AgScP2Se6 (P-31c) was studied in r2SCAN+rVV10, where its pressure coefficient dω/dp of the highest optical phonon equals 2.5 cm-1/GPa, its Grüneisen constant of the highest-frequency vibration equals 0.12, its smallest Gruneisen parameter of phonon modes at 50 cm-1 and above equals -0.1 and its B0 equals 24 GPa.

LaCuOS (P4/nmm) was studied in r2SCAN, where its pressure coefficient dω/dp of the highest optical phonon equals 3.6 cm-1/GPa, its Grüneisen constant of the highest-frequency vibration equals 0.68, its smallest Gruneisen parameter of phonon modes at 50 cm-1 and above equals 0.68 and its B0 equals 89 GPa.